Simulation summary

According to DD-PBE0 on HSE06 geometries, a Zr substitutional on Hf adjacent to a Ta substitutional on Hf in m-hafnia (charge 0, spin 1/2, about C1 symmetry, nucleus: Hf with 7 O at 2.04 to 2.26 Å, 3.29 Å from the atom with the most spin) has a net unpaired spin inside the atomic Voronoi polyhedron of 0.001 electrons.
At the r2SCAN on HSE06 geometries level, interstitial Fe adjacent to substitutional Au in diamond cubic silicon (Fd-3m) (charge 0, spin 3/2, about Cs symmetry, nucleus: Si with 3 Si at 2.33 to 2.34 Å, 1 Au at 2.42 Å and 1 Fe at 2.91 Å, 2.91 Å from the atom with the most spin) shows a net unpaired spin inside the atomic Voronoi polyhedron of 0.060 electrons.
According to DFT-HSE06, Be on C's site in 4H-SiC (P63mc) (4H polytype, charge -1, spin 1/2, on the quasi-cubic site of C, about Cs symmetry, nucleus: Si with 4 C at 1.86 to 1.90 Å, 4.81 Å from the atom with the most spin, mean of 2 alike) has a net unpaired spin inside the atomic Voronoi polyhedron of 0.005 electrons, an integrated s spin density inside the atomic PAW sphere of 0.001 electrons, a p-projected spin magnetization within the atom's PAW sphere of 0.003 electrons and a d contribution to the site's PAW-sphere spin magnetisation of 0.001 electrons.